First-principles data

## amorphous Ga-Zn-O with Ga:Zn = 1:2, mean spectrum of 8 random O atoms, quenched sample no. 4, free of defects, convolved with a 1 eV broadening function, energies calibrated on the observed peak of ZnO
LAK with a full core hole on r²SCAN geometries results
remark: such values missed their lab check; a learned potential made the glass
oxygen K-edge photoabsorption onset (defined by σ reaching 0.25 Mb): 532.15 eV
O K-edge XAS centroid (528–548 eV): 538.68 eV
energy of the sole O K-edge XANES peak: 534.8 eV

## HCOOH* → COOH* + H* on Ru(0001) precovered with 1.3 dmbd nm⁻², 1.59 nm² cell, dmbd: 2,3-dimethylbutadiene
harmonic transition-state theory on rev-vdW-DF2 results
remark: this method missed its lab check on clean surfaces' barriers; any barrier to entering the layer is left out
log10(reaction probability per collision from the gas) at 300 °C, site blocking by the layer ignored: 0.0

## 3C-SiC (F-43m), vacancy–P complex (VC–PSi), polytype 3C, defect charge 0, total spin 1/2, point group close to Cs
r²SCAN on HSE06 geometries results
total spin population on the C atoms: 0.27 electrons
total spin population on the P atoms: 0.01 electrons
total spin population on the Si atoms: 0.71 electrons

## monoclinic ZrO2, Nb–Cl complex (NbZr–ClO), charge +1, spin 1/2, on the O site with 3 Zr at a mean 2.09 Å, about C1 symmetry, nucleus: Zr with 7 O at 2.05 to 2.26 Å, 3.48 Å from the atom with the most spin
DD-PBE0 on HSE06 geometries results
remark: hardly checked against measurements for such a metal; the isotropic part is numerically unsure by about 3 MHz; the isotropic part lacks core polarization
⁹¹Zr isotropic hyperfine coupling constant: -8.12 MHz

## a-InGaZnO (In:Ga:Zn = 2:3:1), Ga atom (neighbours O at 1.91, 1.92 and 2.04 Å; H at 1.53 Å; nearest metal Ga at 3.15 Å; 1.53 Å from the defect) at an O vacancy with one H 2.5 Å away (charge -1; as H on metal; the missing O was bonded to 2 Ga and 1 Zn; the metals nearest to the vacant site are Ga at 1.4 Å, Zn at 1.6 Å, Ga at 2.9 Å, Ga at 3.4 Å and Zn at 3.4 Å)
HSE06 on r²SCAN geometries results
remark: such values missed their lab check; a learned potential made the glass; metals trap two of the electrons, and in HSE06 such forms are almost never as stable as charge +1; the sign means little, as η is near 1
⁷¹Ga C_Q: -33.6 MHz
asymmetry η_Q of the quadrupole coupling tensor: 0.94

## gaseous GaMe(NH3), name: ammine(methyl)gallium
binary-encounter-Bethe (BEB) theory on G0W0 levels//ωB97X-D3(BJ) results
remark: not checked against measurements
total electron-impact ionization cross section at 50 eV: 10.6 Å²
total electron-impact ionization cross section at 70 eV: 11.0 Å²
total electron-impact ionization cross section at 100 eV: 10.5 Å²
total electron-impact ionization cross section at 200 eV: 8.35 Å²
total electron-impact ionization cross section at 500 eV: 5.06 Å²
total electron-impact ionization cross section at 1000 eV: 3.16 Å²

## α-Al2O3 (R-3c), Rh on Al's site, charge -1, spin 1/2, about C1 symmetry, nucleus: O with 3 Al at 1.77 to 1.89 Å and 1 Rh at 2.16 Å, 2.16 Å from the atom with the most spin
r²SCAN on HSE06 geometries results
remark: in a test radical the isotropic part was over 25% off the all-electron value
isotropic hyperfine parameter a for ¹⁷O: -81.2 MHz
¹⁷O dipolar hyperfine coupling T (A∥ = a_iso + 2T): -14.7 MHz

## a shorted capacitor of polar (Pca21) HfO2 (111) between Ru(0001) electrodes, 6 cation planes thick, hcp Ru strained to fit the film, abrupt single-domain model, polarization counted from cubic fluorite, with 1 O added for each outermost cation at its top interface, polarized away from the top interface
PBEsol with a finer k-mesh on r²SCAN+rVV10 geometries results
remark: not checked against measurements; includes any change in the interface's reconstruction
O insertion energy at the stoichiometric interface (μ_O from O2 at 0 K, no correction applied): -2.25 eV per O added

## inward B transport at the tetragonal MoSi2(110) surface terminated by both Mo and Si, from the most stable adsorbed state of B to its most stable absorbed state at depth ≤ 2.15 Å, at 1.9 atoms/nm²
BEEF-vdW on rescaled rev-vdW-DF2 geometries results
remark: not checked against measurements; the highest saddle may be that of a move along the surface; the saddle leads to a state with a displaced host atom
zero-point-exclusive overall barrier height: 0.26 eV

## MoCl4(a) → MoCl3(a) + Cl(a) on the Mo(321) surface with a preadsorbed aluminum density of 5.4 atoms/nm², surface cell area 1.11 nm²
RPBE//rev-vdW-DF2 results
E_a,app (from the gas-phase reactant): -2.57 eV
difference in gas-referenced transition-state energy between the covered and clean surfaces (covered − clean): 1.16 eV

## zinc-blende InP (F-43m), Bi on In's site, net spin 1 μB at charge +1 and 0 μB at charge 0
HSE06 + one-dimensional multiphonon theory results
remark: other routes probably dominate; such values missed their lab check badly, and real capture can be far faster
direct NMP electron capture cross section, 300 K, charge state +1: 6e-17 cm²
direct NMP electron capture cross section, 150 K, charge state +1: 5.3e-18 cm²
direct NMP electron capture cross section, 450 K, charge state +1: 3e-16 cm²
C_n (300 K, direct multiphonon capture, defect charge q = +1 before capture): 2.5e-09 cm³/s
E_σ for electron capture near 300 K, initial charge state q = +1: 0.11 eV

## Ga7AlAs8 (F-43m), interstitial Si, an ordered alloy
HSE results
remark: a further charge may be stable; a charge may not be stable; a lower state may be missing; the guest may have taken a host atom's site; this method missed its lab check
maximum stable charge state: 4 e

## MoC (P-6m2), Rh migration by the vacancy mechanism, on C's site, paired with a vacancy of C, rich limits set by the pure elements or spontaneous vacancies, ignoring other compounds
PBEsol on r²SCAN geometries results
remark: the same calculation in r2SCAN missed its lab check; an upper bound; diffusion in real samples may be far faster
activation energy of diffusion with equilibrium vacancies, Mo-rich: 3.46 eV
activation energy of diffusion with equilibrium vacancies, C-rich: 3.91 eV

## Pd_5 on Si(111):CH3, one CH3 per outermost Si atom, minimum-energy configuration found, non-reacted with the surface
r²SCAN+rVV10 results
remark: this method missed its lab check; an atom lies within the surface; the lowest form lies wholly beneath the top layer; includes a change of depth between the clusters; rests on an intact structure that is metastable against reacting with the surface; the flat form isn't level
E_frag (3 + 2 atoms, fragments adsorbed): 5.57 eV

## pristine iridium (111) substrate, N atom (in C2H5N; bonded to 2 C, and to 2 Ir of the surface) of the adsorbed product of the step NMe2* → MeN=CH2* + H* (earlier: NMe2 is adsorbed alone), adsorbed at an areal density of 0.98/nm²
RPBE ΔSCF on r²SCAN+rVV10 geometries results
remark: its lab check passed, but had no case like this; the product may have lower forms
binding energy of the N 1s photoemission line (zero at the Fermi level, calibrated using one measured line): 398.59 eV

## gaseous TeOBr, name: bromooxotellurium
G0W0@ωB97X-D3(BJ)//ωB97X-D3(BJ) results
remark: not checked against measurements
ionization energy of occupied level 7, counted from the highest, degenerate levels grouped: 12.0 eV
ionization energy of occupied level 8, counted from the highest, degenerate levels grouped: 12.8 eV
ionization energy of occupied level 9, counted from the highest, degenerate levels grouped: 13.1 eV
ionization energy of occupied level 10, counted from the highest, degenerate levels grouped: 13.5 eV
ionization energy of occupied level 11, counted from the highest, degenerate levels grouped: 13.7 eV
ionization energy of occupied level 12, counted from the highest, degenerate levels grouped: 19.1 eV